DFT results

TiCp(NMe2)3 adsorbed on α-cristobalite SiO2(101) with 4.9 single silanols per nm² (associative (non-dissociative) adsorption at 0.61 nm⁻²) was studied in r2SCAN+rVV10, where its net Bader charge on the adsorbate equals 0.11 e and its vacuum level shift on adsorption equals -0.67 eV.
Within rev-vdW-DF2, CCHCCO adsorbed on the Ru(101̄5) surface is found to have a net Bader charge on the adsorbate of -1.28 e, a work function change on adsorption (one adsorbate per 1.35 nm²) of 0.11 eV and a highest harmonic wavenumber of the adsorbate of 3011 cm-1.
Within rev-vdW-DF2, Ir(acac)(CO)2 adsorbed on Ir(111) precovered with 6.2 CH3 per nm² (1.61 nm² cell, acac: acetylacetonate) is found to have a net Bader charge on the adsorbate of -0.27 e, a work function change on adsorption of -0.61 eV and a highest harmonic wavenumber of the adsorbate of 3115 cm-1.
Rh(CH₂CHCH₂)(CH₂CHCH) adsorbed on the Rh(111) surface was studied in rev-vdW-DF2, where its net Bader charge on the adsorbate equals -0.11 e, its work function change on adsorption (one adsorbate per 1.01 nm²) equals -1.03 eV and its highest harmonic wavenumber of the adsorbate equals 3100 cm-1.
Al(N(CH3)2) adsorbed on Mo(321) was studied in rev-vdW-DF2, where its net Bader charge on the adsorbate equals 0.29 e, its work function change on adsorption (one adsorbate per 1.11 nm²) equals -0.57 eV and its highest harmonic wavenumber of the adsorbate equals 2975 cm-1.
Within r2SCAN+rVV10, benzotriazole adsorbed on TiN(111), with a full layer of O in the places of the next N (coverage 1.08 per nm², intact) (remark: an idealized termination; a bond of the surface opens) is found to have a net Bader charge on the adsorbate of 0.05 e and a work function change on adsorption of -1.91 eV.